DFT results

crystal & space group & functional & density of states within about 0.2 eV of the Fermi level [states/eV per atom] \\
\hline
Al3As2GaN2 & No. 8 & rVV10 & 0.044 \\